DFT results

[vdW-DF] GeSi2 (space group #12): calculated electronic band gap = 0.66 eV
[GFN1-xTB (tight binding)] Ti2HfO5 (space group Cm), -1.2% biaxial strain in the (001) plane: calculated electronic band gap = 0.00 eV
[SCAN] Sc2YAlO6 (space group #187): calculated electronic band gap = 3.92 eV
[PBE0] Al2NP (space group R3m), +1% uniaxial strain along [1-100] (remark: doubtful: the step to a band edge, which was taken from another method's bands, may not hold here): calculated electronic band gap = 0.00 eV
[PBEsol] Cd4SSe2Te (space group #156), P3m1 order with 40% unlike pairs: calculated electronic band gap = 0.00 eV
[r2SCAN] Fe3CoPtNi (space group #156), -1.5% biaxial strain in the (0001) plane: calculated electronic band gap = 0.00 eV
[HSE03] YLuAl2O6 (space group #14): calculated electronic band gap = 4.29 eV
[HSE06@PBE] α-HGaO2, +1.5% uniaxial strain along [010], other dimensions held: calculated electronic band gap = 5.14 eV [experiment: HGaO2 (α, orthorhombic, Pnma): optical gap = 5.27 eV (direct allowed, sol-gel film on quartz annealed at 300 C, UV-VIS absorption)]
[r2SCAN] CsNaCl2 (space group #63): calculated electronic band gap = 5.49 eV
[HSE06@PBE] Mg3Sn3S5Se (space group #156): calculated electronic band gap = 0.38 eV
[mBJ] Sc2InN3 (space group #139): calculated electronic band gap = 1.49 eV
[PBE] CdZn5S3Se3 (space group #8): calculated electronic band gap = 1.46 eV
[HSE06@PBE] SiS2 (space group #72), at 8 GPa: calculated electronic band gap = 3.04 eV
[LDA] TaTiN2 (space group P4/mmm), +2.4% biaxial strain in the (001) plane, other dimensions held: calculated electronic band gap = 0.00 eV
[rVV10] ScVBr6 (space group #162), +1% uniaxial strain along [1-100]: calculated electronic band gap = 0.00 eV
[WC] zinc-blende SiGe (space group F-43m): calculated electronic band gap = 0.47 eV [experiment: Si0.5Ge0.5 (alloy, amorphous): optical gap = 1.45 eV (film, hydrogenated a-Si,Ge:H, about 50 at.% Ge, glow discharge, Tauc plot)]